First-principles data

Cs₄BiAsO₅ (#8); v2-sregTM; onset of the high-absorption region (α ≥ 10/μm) 2.787 eV; reflectance (589 nm) 12.13 %; index of refraction at 589 nm 2.069; absorption index k at 589 nm 0.000; index of refraction at 193 nm 1.742; absorption index k at 193 nm 0.806